PBEsol run on Sc₃NiGa₃Si₂ (P6̄2m) finished: second-order elastic constant C33 = 200.2 GPa, second-order elastic constant C44 = 100.7 GPa, VRH Poisson's ratio = 0.244, vL (polycrystal) = 6.171 km/s, S-wave velocity of the polycrystalline material = 3.589 km/s, θD^el = 471.7 K
PBEsol+SOC run on GdAgGa₂Al (I4̄m2) finished: total magnetic moment per atom = 1.40 μB/atom
PBEsol run on TiZn2Sb (I-4m2) finished: V/N = 16.6 Å3/atom
r2SCAN run on In₃Al₂AsSb₄ (R3m), under 1.5 GPa finished: V/N = 30.6 Å3/atom